Compound	Symmetry	Method	Result
YZr	Cmcm	DFT (r2SCAN)	compression modulus 59 GPa
C4H8Br2N4	P21/c	r²SCAN+rVV10	average volume of carbon atoms by Bader partitioning 8.7 Å³; average volume of hydrogen atoms by Bader partitioning 4.9 Å³; average volume of nitrogen atoms by Bader partitioning 13.2 Å³; average volume of bromine atoms by Bader partitioning 38.4 Å³
ScAg8Zn2	C2/m	DFT (r2SCAN)	average Bader charge of Sc 1.60 e; average Bader charge of Ag -0.28 e; average Bader charge of Zn 0.30 e
Tb4Co3Ga16	P4/mmm	DFT (r2SCAN)	bare Drude plasma energy 2.75 eV; lowest principal unscreened plasma frequency 1.56 eV; first (lowest) plasmon energy 14.82 eV; solar-weighted absorptance of an optically thick sample 41 %; visible light transmittance of a 10 nm film 15 %; hyperbolic window width 0.00 eV